Computed values

Formula & Space group & Case & Theory & Remark & Result \\
\hline
Nb₅Te₄ & I4/m & substitutional I impurity at the Te site, 1 in 12 & optB86b-vdW & doubtful: the average over energy may be far from the value at the Fermi level itself, and can even change the other way & density of electronic states g(E) within roughly 0.4 eV on either side of the Fermi level 0.500 states/eV per atom \\
CaLaRh2 & P4/mmm & neutral La vacancy, 32-atom cell, from the pure elements & r²SCAN+SOC & doubtful: it includes the strain energy of another functional's geometry & defect formation enthalpy ΔH_f 3.91 eV \\
AlFeNaH₆ & P312 & neutral O interstitial, 72-atom cell & r2SCAN & - & total magnetic moment per cell 2 Bohr magnetons \\
Pd5Au4Bi & P4/mmm & (110) surface, 4.7 Å film & r²SCAN+SOC & - & electron work function 5.00 eV \\
GeSi₄C₂ & Cm & neutral Si monovacancy (site 1 of 8), 42-atom cell & LDA & - & density of electronic states g(E) within roughly 0.4 eV on either side of the Fermi level 0.167 states/eV per atom \\
(111) Ra₂Si surface & Fm3̄m & 9.3 Å film & HSE12s & doubtful: it includes the strain energy of another functional's geometry & surface energy per unit area 0.29 J/m2 \\
(112̄0) SnPb₂STe₂ surface & P3̄m1 & 4.4 Å film & LDA & - & IP 4.79 eV \\
CdAt₂ & Fdd2 & - & HSE06 & - & harmonic mean of the directional hole effective masses 0.613 m_e \\
(112̄0) Sn₂Zn₂LaMg₂ surface & R3̄m & 9.4 Å film & r2SCAN & - & average nearest-neighbor distance ⟨d_NN⟩ 2.827 Å; geometric slab thickness excluding atomic radii 7.597 Å; shortest interatomic distance 2.635 Å \\
CaMg8Rh4 & C2/m & neutral Rh vacancy, 26-atom cell & MGGAC & - & density of electronic states g(E) within roughly 0.4 eV on either side of the Fermi level 0.447 states/eV per atom \\
Mo₂W₃S₆Se₄ & Cm & ultrathin sheet, 2 layers & HSE06+D3(BJ) & - & electron affinity (EA) 3.82 eV \\
BiSn₆Ni & C2/m & - & LDA & - & density of electronic states g(E) within roughly 0.4 eV on either side of the Fermi level 0.476 states/eV per atom \\
Co3Pt4Cu & P4/mmm & (110) surface, 7.6 Å film & PBEsol & - & electron work function 5.22 eV \\
NiMg₅ & P6̄2m & substitutional Ca impurity at the Mg site (next to 10 Mg and 2 Ni), 1 in 30 & r²SCAN+rVV10 & - & density of electronic states g(E) within roughly 0.4 eV on either side of the Fermi level 0.426 states/eV per atom \\
NbAu2 & Cmcm & (001) surface, 7.2 Å film & PBEsol & - & electron work function 4.95 eV \\
Sn₂CuNi & Pmma & substitutional Zn impurity at the Ni site, 1 in 8 & HSE06 & doubtful: it includes the strain energy of another functional's geometry & energy of substitution 0.80 eV \\
La3ZrO & Pm-3m & neutral Zr vacancy, 40-atom cell & optB88-vdW & - & density of electronic states g(E) within roughly 0.4 eV on either side of the Fermi level 1.076 states/eV per atom \\
Ga₂In₅P₅As₂ & Cm & - & HSE06 & - & calculated largest energy gap near the Fermi level 0.916 eV; calculated electronic gap between occupied and empty levels 0.916 eV \\
(110) GaMoTa₂ surface & P4/mmm & 9.4 Å film & PBEsol & - & electron work function 4.96 eV \\
(001) Ti₂ScKO₆ surface & C2/c & 11.7 Å film & WC & doubtful: it includes the strain energy of another functional's geometry & surface energy per unit area 0.75 J/m2 \\
(100) Zn₄CdMgO₆ surface & C2/m & 19.5 Å film & r2SCAN & - & surface energy per unit area 1.03 J/m2 \\
YTeBr & Pmmn & ultrathin sheet, 1 layer & HSE03 & - & electron affinity (EA) 3.88 eV \\
Sc3PdNi2 & P4/mmm & (101) surface, 12.0 Å film & rMS-RPBEl & doubtful: it includes the strain energy of another functional's geometry & surface energy per unit area 1.77 J/m2 \\
Pt₂Nb & Immm & substitutional Sb impurity at the Nb site, 1 in 9 & PBEsol & - & energy of substitution 2.18 eV \\
In₆Au₄Ba & P6̄m2 & neutral Au monovacancy (8-fold site), 33-atom cell, from the pure elements & HSE06 & doubtful: it includes the strain energy of another functional's geometry & defect formation enthalpy ΔH_f 0.93 eV \\
(100) SnCs₂Cl₂At₂ surface & I4/mmm & 8.3 Å film & PBEsol & - & surface energy per unit area 0.16 J/m2 \\
ThMg₂ & Fd3̄m & substitutional K impurity at the Th site, 1 in 8 & r2SCAN & - & density of electronic states g(E) within roughly 0.4 eV on either side of the Fermi level 0.910 states/eV per atom \\
(101̄0) Sc₃O surface & R3̄c & 4.8 Å film & HSE06 & - & density of electronic states g(E) within roughly 0.2 eV on either side of the Fermi level 0.528 states/eV per atom \\
Al3B3P4As2 & Cm & In substituting for Al (site 1 of 3), 1 in 6 & r2SCAN & - & unit-cell parameter a 19.14 Å; unit cell dimension b 3.597 Å; length of lattice vector c 6.269 Å; average nearest-neighbor distance at the 4-coordinate dopant site 2.473 Å; change in average atomic volume 1.965 % \\
Sn₂Pb₂S₂TeSe & C2/m & - & r2SCAN & - & unit-cell parameter a 27.71 Å; unit cell dimension b 4.302 Å; length of lattice vector c 7.752 Å; angle β between the conventional lattice vectors a and c 95.51 degrees \\
Al₈Cu₂IrRu & P422 & neutral Cu monovacancy (next to 8 Al and 2 Ir), 48-atom cell, from the pure elements & PBEsol & - & defect formation enthalpy ΔH_f 1.19 eV \\
ZrSeTe & P21/m & Br substituting for Te, 6.25% Br & HSE06+D3(BJ) & - & calculated largest energy gap near the Fermi level 0.234 eV; calculated electronic gap between occupied and empty levels 0.000 eV \\